Calculated properties

Bi3Ba2SbO12 [P-31m, trigonal]
functional: the study of doping limits (r2SCAN+rVV10, against HSE06's band edges)
n-type doping limit below the CBM: -0.42 eV

UCoC2 [P4/nmm]
functional: r²SCAN
incompressibility: 231 GPa

Sc2InN [P63/mmc]
functional: PBEsol
ΔE_f: -1.29 eV atom⁻¹

Ce3P4O16(010) [P-1, triclinic], on: cation
functional: r2SCAN+U
adsorption energy for NH3 bound to a cationic metal or metalloid centre: -0.80 eV

La6N5F [P3_112, trigonal]
functional: r²SCAN
ΔE_f: -1.84 eV atom⁻¹

SrIr8O20 [P-421m]
functional: r²SCAN
rigidity modulus: 56 GPa
modulus of elasticity: 149 GPa

BaSi6ON8 [Imm2, orthorhombic]
functional: r²SCAN
ρ: 3.77 g/cm³
energy above the lowest-energy combination of other phases: -9 meV/atom
E_coh: 5.99 eV atom⁻¹

KV2Mo2O12As [P2_12_12_1, orthorhombic]
functional: r2SCAN+rVV10
net spin moment: 0.00 μ_B/atom

TlCa15ScSi7O32 [Pm]
functional: PBE0
net spin moment: 0.00 μ_B/atom

GaLaF [R-3m, rhombohedral]
functional: r2SCAN+rVV10
incompressibility: 82 GPa

GaNb3Si5 [C2, monoclinic]
functional: r²SCAN
rigidity modulus: 140 GPa
modulus of elasticity: 333 GPa

AlZn2LiS4 [Pmn2_1, orthorhombic]
functional: r²SCAN
net spin moment: 0.00 μ_B/atom

Hf3GeB4(10-12) [P-6m2, hexagonal]
functional: PBEsol
surface formation energy: 2.80 J m⁻²

Ca2TiSnS6O24 [R3, rhombohedral]
functional: r2SCANh
ΔE_f: -1.94 eV atom⁻¹

Th3Pd2Ge4 [C2/m], (310) surface
functional: r²SCAN
work function Φ: 3.60 eV

Sn3Li2O7 [C2, monoclinic]
functional: G0W0 with spin-orbit coupling
calculated VBM–CBM gap: 4.20 eV